Computed values

| Crystal | Symmetry | experimental value | Method | Real part of the refractive index | Birefringence magnitude |
|---|---|---|---|---|---|
| Ba2LaVO6 | Cmc21 | - | r2SCAN, of the electrons alone, at long wavelengths | 1.878 | 0.087 |
| barium zinc oxide (BaZn<sub>2</sub>O<sub>3</sub>) | Cmc2<sub>1</sub>, no. 36 | - | r2SCAN, of the electrons alone, at long wavelengths | 1.997 | 0.030 |
| Cd(IO<sub>3</sub>)<sub>2</sub> | P2<sub>1</sub>, no. 4 | - | PBEsol, of the electrons alone, at long wavelengths | 2.090 | 0.227 |
| scandium tungsten oxide (Sc<sub>2</sub>WO<sub>6</sub>) | Pnma, no. 62 | - | r2SCAN, of the electrons alone, at long wavelengths | 2.217 | 0.064 |
| Li<sub>2</sub>SiN<sub>2</sub> | I-42d, no. 122 | - | r2SCAN, of the electrons alone, at long wavelengths | 2.049 | 0.142 |
| SrCaP<sub>2</sub>O<sub>7</sub> | C2, no. 5 | - | r2SCAN, of the electrons alone, at long wavelengths | 1.619 | 0.028 |
| Cs3ScV2O8 | P-3m1 | - | r2SCAN, of the electrons alone, at long wavelengths | 1.865 | 0.075 |
| actinium zirconium oxide (Ac<sub>2</sub>Zr<sub>3</sub>O<sub>9</sub>) | P2/c, no. 13 | - | r2SCAN, of the electrons alone, at long wavelengths | 2.084 | 0.027 |
| Ba<sub>2</sub>ScO<sub>3</sub>F | I4mm, no. 107 | - | r2SCAN, of the electrons alone, at long wavelengths | 1.917 | 0.042 |
| barium mercury oxide (BaHgO<sub>2</sub>) | R-3m, no. 166 | - | r2SCAN, of the electrons alone, at long wavelengths | 1.851 | 0.270 |
| strontium gold arsenide (Sr<sub>2</sub>AuAs) | Fm-3m, no. 225 | - | r2SCAN, of the electrons alone, at long wavelengths | 4.220 | 0.000 |
| In<sub>2</sub>(CN<sub>2</sub>)<sub>3</sub> | C2/m, no. 12 | - | r2SCAN, of the electrons alone, at long wavelengths | 1.952 | 0.657 |
| lithium vanadium technetium oxide (LiV<sub>2</sub>TcO<sub>9</sub>) | P4/n, no. 85 | - | r2SCAN, of the electrons alone, at long wavelengths | 2.001 | 0.342 |
| lanthanum silver cadmium phosphide (LaAgCdP<sub>2</sub>) | P3m1, no. 156 | - | r2SCAN, of the electrons alone, at long wavelengths | 3.640 | 0.043 |
| ordered Mg<sub>0.75</sub>Zn<sub>0.25</sub>O | Pm-3m, no. 221 | - | r2SCAN, of the electrons alone | 1.853 | 0.000 |
| barium indium nitride (Ba<sub>3</sub>In<sub>2</sub>N<sub>4</sub>) | C2/c, no. 15 | - | r2SCAN, of the electrons alone, at long wavelengths | 2.656 | 0.136 |
| Hg2Nb2O7 | I41md | - | r2SCAN, of the electrons alone, at long wavelengths | 2.561 | 0.053 |
| Na2GaAlSi2O8 | P-4 | - | r2SCAN, of the electrons alone, at long wavelengths | 1.547 | 0.009 |
| Ca2TiGeO6 | P21/c | - | r2SCAN, of the electrons alone, at long wavelengths | 2.182 | 0.042 |
| sodium lithium zinc oxide (NaLiZnO<sub>2</sub>) | P3m1, no. 156 | - | r2SCAN, of the electrons alone, at long wavelengths | 1.825 | 0.025 |
| Li<sub>2</sub>B<sub>4</sub>O<sub>7</sub> | I4<sub>1</sub>cd, no. 110 | refractive index = 1.5422 (at 1100 nm, along c, 293 K), size of the birefringence = 0.055 (at 1014 nm) | PBEsol, of the electrons alone, at long wavelengths | 1.619 | 0.059 |
| CsMoReO7 | R3 | - | r2SCAN, of the electrons alone, at long wavelengths | 1.674 | 0.027 |
| calcium indium nitride (Ca<sub>3</sub>In<sub>2</sub>N<sub>4</sub>) | C2/c, no. 15 | - | r2SCAN, of the electrons alone, at long wavelengths | 2.543 | 0.124 |
| Lu(BF4)F2 | P-42m | - | r2SCAN, of the electrons alone, at long wavelengths | 1.407 | 0.004 |
| Mg<sub>3</sub>SiO<sub>4</sub>F<sub>2</sub> | Pnma, no. 62 | refractive index = 1.573 (norbergite, at 589 nm) | r2SCAN, of the electrons alone, at long wavelengths | 1.567 | 0.024 |
| strontium tungsten oxide (Sr<sub>3</sub>W<sub>2</sub>O<sub>9</sub>) | R-3c, no. 167 | - | r2SCAN, of the electrons alone, at long wavelengths | 1.959 | 0.004 |
| K2SnO3 | Cmc21 | - | r2SCAN, of the electrons alone, at long wavelengths | 1.713 | 0.123 |
| lithium dysprosium titanium oxide (LiDyTi<sub>2</sub>O<sub>6</sub>) | Pmn2<sub>1</sub>, no. 31 | - | r2SCAN, of the electrons alone, at long wavelengths | 2.294 | 0.147 |
| stibiotantalite (TaSbO<sub>4</sub>) | - | refractive index = 2.345 (stibiotantalite, at 589 nm, least principal value), size of the birefringence = 0.08 (stibiotantalite, single crystal, at 589 nm) | r2SCAN, of the electrons alone, at long wavelengths | 2.308 | 0.092 |
| potassium platinum sulfide (KPt<sub>2</sub>S<sub>3</sub>) | R-3m, no. 166 | - | r2SCAN, of the electrons alone, at long wavelengths | 2.750 | 1.154 |
| YP2O6F | I212121 | - | LDA, of the electrons alone, at long wavelengths | 1.648 | 0.063 |
| cubic ZrV<sub>2</sub>O<sub>7</sub> | Pa-3, no. 205 | - | r2SCAN, of the electrons alone, at long wavelengths | 1.965 | 0.000 |